First-principles data

beta-YF3, interstitial P by DFT (r2SCAN) -> phosphorus Bader net charge at a total defect charge of +5 4.05 e, phosphorus Bader net charge at a total defect charge of +3 2.35 e, phosphorus Bader net charge at a total defect charge of +1 0.89 e, phosphorus Bader net charge at a total defect charge of 0 0.24 e, phosphorus Bader net charge at a total defect charge of -1 -0.31 e, phosphorus Bader net charge at a total defect charge of -3 -1.64 e
rhombohedral Bi2Te3 in R-3m, interstitial P by r2SCAN+rVV10 -> phosphorus Bader net charge at a total defect charge of +3 0.02 e, phosphorus Bader net charge at a total defect charge of -1 -0.53 e